{"formula": "Ir1 Ni1 Pt1 Ru1", "sg": "#99", "xc": "r2SCAN", "states at Fermi level with spin-orbit coupling [per eV per atom]": 0.95, "cohesive energy with spin-orbit coupling [eV/atom]": 5.59}
{"formula": "Al1 Ba1 Pt1", "sg": "#62", "xc": "r2SCAN", "states at Fermi level with spin-orbit coupling [per eV per atom]": 0.61}
{"formula": "Au2 Cu6 Ga1", "sg": "#12", "xc": "r2SCAN", "states at Fermi level with spin-orbit coupling [per eV per atom]": 0.28}
{"formula": "Ti5WFe4", "sg": "P4/mmm", "xc": "r2SCAN", "states at Fermi level with spin-orbit coupling [per eV per atom]": 0.42, "cohesive energy with spin-orbit coupling [eV/atom]": 5.06}
{"formula": "Au2 Mg8 Pt1", "sg": "#12", "xc": "r2SCAN", "states at Fermi level with spin-orbit coupling [per eV per atom]": 0.34}
{"formula": "Au2 Ba1 La1", "sg": "#11", "xc": "r2SCAN", "states at Fermi level with spin-orbit coupling [per eV per atom]": 0.80}
{"formula": "Pt4 Sc4 Y5", "sg": "#87", "xc": "r2SCAN", "states at Fermi level with spin-orbit coupling [per eV per atom]": 0.95, "cohesive energy with spin-orbit coupling [eV/atom]": 5.31}
{"formula": "HoPdSn", "sg": "P-62m", "xc": "r2SCAN", "states at Fermi level with spin-orbit coupling [per eV per atom]": 0.33}
{"formula": "Au1 Sn1 Te1", "sg": "#29", "xc": "r2SCAN+rVV10", "states at Fermi level with spin-orbit coupling [per eV per atom]": 0.46}
{"formula": "Ir2 Si2 Sr1", "sg": "#70", "xc": "r2SCAN", "states at Fermi level with spin-orbit coupling [per eV per atom]": 0.23}
{"formula": "Ga2 La1 Mg1 Pt4", "sg": "#166", "xc": "r2SCAN", "states at Fermi level with spin-orbit coupling [per eV per atom]": 0.37}
{"formula": "IrSb2O6", "sg": "P42/mnm", "xc": "r2SCAN", "states at Fermi level with spin-orbit coupling [per eV per atom]": 0.18}
{"formula": "Cu1 Pd1 Pt1 Zn1", "sg": "#216", "xc": "r2SCAN", "states at Fermi level with spin-orbit coupling [per eV per atom]": 0.17}
{"formula": "Br9 Li1 Mn2 Tl3", "sg": "#164", "xc": "r2SCAN+U+rVV10", "states at Fermi level with spin-orbit coupling [per eV per atom]": 0.12}
{"formula": "Ir1 Pd2 Sc4 Zn1", "sg": "#166", "xc": "r2SCAN", "states at Fermi level with spin-orbit coupling [per eV per atom]": 0.51}
{"formula": "Cu1 Hf6 P2", "sg": "#189", "xc": "r2SCAN", "states at Fermi level with spin-orbit coupling [per eV per atom]": 0.66, "cohesive energy with spin-orbit coupling [eV/atom]": 5.93}
{"formula": "SmAm4Se5", "sg": "R-3m", "xc": "r2SCAN+rVV10", "states at Fermi level with spin-orbit coupling [per eV per atom]": 0.38}
{"formula": "Au4 Ba2 Ga3 Zn1", "sg": "#115", "xc": "r2SCAN", "states at Fermi level with spin-orbit coupling [per eV per atom]": 0.59}
{"formula": "Pd1 Pt2 Sr2", "sg": "#15", "xc": "r2SCAN", "states at Fermi level with spin-orbit coupling [per eV per atom]": 0.36}
{"formula": "Mn1 Pd3 Pt3", "sg": "#148", "xc": "r2SCAN", "states at Fermi level with spin-orbit coupling [per eV per atom]": 1.08}
{"formula": "LaIrPtIn5", "sg": "Imm2", "xc": "r2SCAN", "states at Fermi level with spin-orbit coupling [per eV per atom]": 0.29}
{"formula": "Ag4 Au2 Sn1", "sg": "#12", "xc": "r2SCAN", "states at Fermi level with spin-orbit coupling [per eV per atom]": 0.22}
{"formula": "Al5 Pt1 Y1", "sg": "#123", "xc": "r2SCAN", "states at Fermi level with spin-orbit coupling [per eV per atom]": 0.31, "cohesive energy with spin-orbit coupling [eV/atom]": 4.55}
{"formula": "Pt3AuSb8", "sg": "R-3", "xc": "r2SCAN", "states at Fermi level with spin-orbit coupling [per eV per atom]": 0.32}